First-principles data

Formula, Symmetry, Case, measured, Functional, Remark, Result
SrAu2Zn, R-3m, -, -, r2SCAN, -, D(E) averaged from about 0.2 eV below to about 0.2 eV above EF 0.365 states/eV per atom; average Fermi velocity 8.551 10⁵ m/s; direction-averaged Drude plasma frequency 6.006 eV; in-plane Drude plasma frequency 6.928 eV; Drude plasma energy ħω_p along the c axis 3.496 eV; direction-averaged resistivity scaling figure of merit (ρ0λ) 13.82 10⁻¹⁶ Ω m²
Cu2S, P43212, -, "Cu2S (phase not stated): thermal conductivity = 0.00418 W/(cm K), or 0.418 W/(m K) (293.2 K, electrical conductivity 370 S/cm), thermal conductivity = 0.00418 W/(cm K) (293.2 K)", r2SCAN, -, minimum optical phonon frequency ω_min at the Γ point (imaginary modes negative) 51.35 1/cm; direction-averaged lattice contribution to the thermal conductivity at 300 K 1.096 W m-1 K-1; κph(300 K) perpendicular to the c axis 1.207 W m-1 K-1; lattice thermal conductivity κL along c at 300 K 0.875 W m-1 K-1; average lattice thermal conductivity of the isotopically pure crystal at 300 K 1.097 W m-1 K-1
tiemannite (HgSe), -, "+2% biaxial strain in (110), no Poisson relaxation", -, PBEsol, -, ΔE vs. the undeformed cell 7.888 meV atom⁻¹; avg. in-plane stress (+ = tension) 2.105 GPa
TiTaNb6, Amm2, -, -, r2SCAN, -, resistivity ρ at 300 K 46 μΩ cm
Mn2CoPt, P4/mmm, -, -, PBEsol, doubtful, D(E) averaged from about 0.4 eV below to about 0.4 eV above EF 1.316 states/eV per atom
Hf5ScRu4Ga2, I4/mmm, -, -, r2SCAN+D3(BJ), -, volume 17 Å^3/atom
TiNb2CN2, I4/mmm, -, -, PBEsol, -, minimum optical phonon frequency ω_min at the Γ point (imaginary modes negative) 135.5 1/cm
HfIr2In, P4/mmm, -, -, PBEsol, -, resistivity ρ at 300 K 8 μΩ cm
La2Rh2Ag, P2/m, -, -, PBEsol, doubtful: it relaxed to a cell whose proportions differ from the given one's by over 8%, volume 23 Å^3/atom
ordered GaTe0.5S0.5, P63mc, P = 3 GPa, -, DD-r2SCANH, -, calculated lowest direct band-gap energy E_dir 1.590 eV
Ba2CdAl2O6, C2/m, -, -, r2SCAN+D3(BJ)-ATM, -, minimum optical phonon frequency ω_min at the Γ point (imaginary modes negative) 18.87 1/cm; average ε∞ 3.660; direction-averaged n(0) 1.913
Mg2Cd3ZnS6, P-4m2, -, -, vdW-DF3-opt1, -, volume 23 Å^3/atom
TiGeO4, I-4m2, -1.2% isotropic strain within the (110) plane, -, rigid-ion Morse (force field), -, volume 11 Å^3/atom
K2GaF5, P4/mmm, keeping the K2AlF5 lattice, -, SG4, -, calculated lowest direct band-gap energy E_dir 6.072 eV
ordered Si0.75Ge0.25O2, P1, -, -, HSE06, -, calculated bandgap 6.9 eV
RbHgAlF6, P312, -, -, N12, -, volume 18 Å^3/atom